Simulation summary

## Ti2AlN (space group #166)
r2SCAN+rVV10 results
formation energy per atom: -1.3 eV per atom

## CsK2TlF4 (space group Cm)
r2SCAN+D3(BJ)-ATM results
electron effective mass: 0.89 m₀

## ordered Cd0.5Zn0.5Se (space group #160), biaxial ε_∥ = +1%, (0001) plane
vdW-DF2 results
E_strain: 1.397 meV atom⁻¹
average of the two in-plane principal stresses (tension taken as positive): 0.775 GPa

## ZnInAlTe4 (space group I-4)
HSE06 results
V/N: 33 A^3/atom

## ordered MgZn0.75Cd0.25In (space group #215)
vdW-DF-cx results
density of states within about 0.4 eV of the Fermi energy: 0.349 states/eV per atom

## ordered Na2CuP0.5Sb0.5 (space group #38)
PBEsol results
electron effective mass: 0.25 m₀

## CaMgGa3 (space group I-4m2)
PBEsol results
density of states within about 0.2 eV of the Fermi energy: 0.241 states/eV per atom
shear modulus (VRH average): 38.11 GPa
E_Hill: 92.49 GPa
stiffness matrix element C11: 93.80 GPa
stiffness matrix element C12: 39.43 GPa
stiffness matrix element C13: 24.09 GPa

## ordered Hf1.5Ti0.5Pd (space group #99)
r2SCAN results
frequency of the lowest Γ-point optical mode (negative values denote imaginary frequencies): 62.29 cm-1